DFT results

formula & symmetry & functional & E_f [eV per atom] & observed \\
\hline
triclinic AuS2Cl2 & P-1, #2 & r2SCAN+rVV10 & -0.28 & - \\
Ti10Si7 & P-31m & r²SCAN & -0.78 & - \\
monoclinic YNaRbF5 & C2/c, #15 & r²SCAN & -3.67 & - \\
monoclinic Ni2Co3La8 & C2/m, #12 & r²SCAN & -0.01 & - \\
orthorhombic Nb2BaF11 & Ibam, #72 & r²SCAN & -3.52 & - \\
trigonal NaRbCsP & P-3m1, #164 & r2SCAN+rVV10 & -0.38 & - \\
trigonal Al2Ti4ON & P-3m1, #164 & r²SCAN & -1.44 & - \\
FrHgCl2 & I4mm & r2SCAN+rVV10 & -1.45 & - \\
ThCoSn & P-62m & r²SCAN & -0.43 & - \\
orthorhombic RbI3 & Pnma, #62 & r2SCAN+rVV10 & -0.91 & formation enthalpy -345 kJ/mol, or -0.894 eV/atom (orthorhombic) \\
monoclinic Gd6C2O3N & C2/m, #12 & r²SCAN & -2.06 & - \\
hexagonal AuCuV4C2 & P-6m2, #187 & r²SCAN & -0.35 & - \\
C18H16CdN14O2 & P-1 & r2SCAN+rVV10 & -0.04 & - \\
orthorhombic BiAg5Pd6 & Immm, #71 & r²SCAN & -0.13 & - \\
La3BiTe3 & R-3 & r2SCAN+rVV10 & -1.61 & - \\
trigonal Al2Ga2MgLa & P-3m1, #164 & r²SCAN & -0.43 & - \\
Cs3RbMn2Cl9 & P-3m1 & r2SCAN+U+rVV10 & -1.92 & - \\
tetragonal Fe2VSc & P4/mmm, #123 & r²SCAN & -0.01 & - \\
Ca2TaMoO6 & P21/c & r2SCAN+U & -3.10 & - \\
orthorhombic OsY2B6 & Pbam, #55 & r²SCAN & -0.71 & - \\
cubic TiRb2F6 & Fm-3m, #225 & r²SCAN & -3.52 & - \\
Fe4OF7 & Cm & r2SCAN+U & -2.40 & - \\
monoclinic VCuTlCl5 & C2/c, #15 & r2SCAN+U+rVV10 & -1.18 & - \\
Fe2Zn & I4/mmm & r²SCAN & 0.05 & - \\
tetragonal Al3Ru4Zr & P4/mmm, #123 & r²SCAN & -0.73 & - \\
triclinic CuIr2Ni2 & P-1, #2 & r²SCAN & 0.04 & - \\
orthorhombic Pd2CaSbH & Cmcm, #63 & r²SCAN & -0.71 & - \\
monoclinic La4SiTe2S & P2/m, #10 & r2SCAN+rVV10 & -1.79 & - \\
orthorhombic PuAuKSe3 & Cmcm, #63 & r2SCAN+rVV10 & -1.26 & - \\
rhombohedral SnIn2Pd4Ba & R-3m, #166 & r²SCAN & -0.57 & - \\
orthorhombic AlMgCsH6 & Imma, #74 & r²SCAN & -0.29 & - \\
cubic AuNi5Se8 & F-43m, #216 & r²SCAN & -0.29 & - \\